SrLa2O4 in Fd-3m, Mg on La's site by HSE06 => transition level above valence band (+1/-1) 1.07 eV, transition level below conduction band (+1/-1) 4.08 eV
wurtzite AlN in P63mc, Be on Al's site next to Zn on Al's site by HSE06 => binding energy (positive if they attract) (Be_Al(0) + Zn_Al(+1) → Be_Al–Zn_Al(+1)) 0.17 eV, binding energy (positive if they attract) (Be_Al(0) + Zn_Al(0) → Be_Al–Zn_Al(0)) 0.16 eV, binding energy (positive if they attract) (Be_Al(0) + Zn_Al(-1) → Be_Al–Zn_Al(-1)) 0.21 eV, binding energy (positive if they attract) (Be_Al(-1) + Zn_Al(-1) → Be_Al–Zn_Al(-2)) -0.53 eV
praseodymium indate perovskite, Mg atom occupying a Pr lattice site (Mg(Pr)), under the most favorable growth conditions for the defect by r2SCAN with HSE06 band edges => formation energy with Fermi level at valence band top (charge +1) 2.16 eV, formation energy with Fermi level at valence band top (charge 0) 2.53 eV, formation energy with Fermi level at valence band top (charge -1) 3.30 eV
Rb4CuSi2O7 (1-21) surface in P-1, terminated by O (out of SiO) over Si (out of SiO) and RbO, from the bulk band edges by r²SCAN => electron affinity 2.1 eV